Crystal & Space group & Theory & Wavenumber of the lowest-lying optical phonon at the Brillouin zone centre (negative if imaginary) [cm^-1] \\
\hline
trigonal intermetallic PdNi$_3$In$_6$ & P3m1 & PBEsol & 60.47 \\